DFT results

## a free-standing (011) film of 8 cation layers cut from non-polar orthorhombic (Pbcn) Hf0.5Zr0.5O2, indexed on a 4.9 × 5.7 × 5.2 Å cell, Hf and Zr in alternate planes, with 2 H2O taken up on each face per 38 Å² cell
r²SCAN+rVV10 results
remark: not checked against measurements; it may have no barrier to the lower form; sensitive to the arrangement of H; only metastable
average bond length of 2-fold cation-coordinated OH at the termination with the higher vacuum level: 2.15 angstrom
average Bader charge of OH bonded to 2 cations on the surface with the higher vacuum level: -0.69 e